Computed values

| Formula | Space group | System | Method | Remark | Result | measured |
|---|---|---|---|---|---|---|
| NbWS2Te2 | P3m1, no. 156 | uniaxially strained by +1% along [1-100], zero transverse strain | GGA-PBE | - | density of states within about 0.2 eV of the Fermi energy 0.629 states/eV per atom | - |
| RuZr2N3 | P-3m1 | - | PET-OMAD-S (machine-learned potential) | - | C44 165.2 GPa; isotropic Poisson ratio (VRH) 0.254; aggregate compressional wave velocity VP 7.454 km/s; polycrystalline shear wave velocity 4.280 km/s; elastic Debye temperature θD 638.9 K | - |
| Hf3TiN4 | Pm-3m | -1.2% uniaxial strain along [111] | GGA-PBEsol | - | density of states within about 0.2 eV of the Fermi energy 0.360 states/eV per atom; E_strain 1.587 meV per atom; uniaxial stress (tension positive) -3.971 GPa | - |
| HfZrO4 | P-4m2 | +0.8% uniaxial strain along [110] | GGA-PBEsol | - | E_strain 0.881 meV per atom; uniaxial stress (tension positive) 3.540 GPa | - |
| Ni3In2Bi2 | C2/m | -2.4% biaxial strain in the (010) plane | GGA-PBEsol | - | unit-cell edge length a 12.25 Å; unit cell dimension b 4.233 Å; unit-cell edge length c 5.249 Å; density 10.56 g/cc; average nearest-neighbor distance 2.596 Å; minimum first-shell distance around Ni 2.550 Å | - |
| α-V2O5 | Pmmn | at 2 GPa | HSE03 | - | calculated energy band gap 2.88 eV | V2O5 (Pmmn) at ambient pressure: band gap 2.23 eV |
| HfSi5N8 | I-4, no. 82 | - | GFN1-xTB (tight binding) | doubtful: the cell is unstable against strain in DFT | Hill shear modulus 66.26 GPa; modulus of elasticity (Hill average) 178.0 GPa; C11 252.5 GPa; C12 170.4 GPa; C13 152.8 GPa; C33 246.6 GPa | - |
| Zr2VRu3Si3 | Amm2, no. 38 | -1.2% equibiaxial strain in (001) | GGA-PBE | - | distance from Ru to its farthest first-shell neighbor 3.034 Å; ε⊥ (normal to the (001) plane) 0.954 % | - |
| WSi | P-6m2 | - | GGA-PBEsol | - | minimum optical phonon frequency ω_min at the Γ point (imaginary modes negative) 330.3 cm⁻¹ | - |
| stishovite (SiO2) | P42/mnm | - | MACE-MPA-0+D3(BJ) (machine-learned potential) | - | ΔE relative to Imma 60.13 meV per atom | - |
| TiWO5 | Amm2 | +2.4% biaxial strain in the (001) plane, other dimensions held | r²SCAN | doubtful | density of states within about 0.2 eV of the Fermi energy 0.048 states/eV per atom | - |
| Sr3Ru2SnO9 | Cmmm, no. 65 | +1.5% equibiaxial strain in (001) | GGA-PBE | - | magnetic moment per atom 0.28 Bohr magnetons per atom | - |
| Cd2HgZnS4 | P3m1 | P3m1 order with 20% unlike pairs | GGA-PBEsol | - | unit-cell edge length a 4.037 Å; unit-cell edge length c 13.32 Å; density 5.469 g/cc; average nearest-neighbor distance 2.450 Å | - |
| MgBi2SnO6 | Cm, no. 8 | - | r²SCAN | - | directionally averaged hole effective mass (harmonic mean) 1.596 m₀ | - |
| 2H beta-GaSe | - | [1-100]–[0001] shear strain: +2.25% | PBE+D3(BJ) | - | directionally averaged hole effective mass (harmonic mean) 0.216 m₀; E_strain 0.360 meV per atom; shear component of the stress tensor 0.209 GPa | unstrained GaSe (hexagonal, P63/mmc): hole mass 0.8 m_e (in the basal plane) |
| WNb2 | P-3m1, no. 164 | +1% equibiaxial strain in (0001) | LDA | without LO-TO splitting | highest optical phonon frequency at Γ 226 cm⁻¹ | - |